Simulation summary

With DFT (PBEsol), we obtain for vacancy-compensated Gd-doped HfO2 in the antipolar Pbca structure, 6.25% Gd on cation sites, 1.56% V_O on O sites (clamped to the polar phase's (001) plane at -2% biaxial strain, in its own lowest orientation, one quasi-random Hf30Gd2O63 cell) (remark: not checked against measurements) an energy relative to the polar Pca21 film of -37.9 meV per formula unit.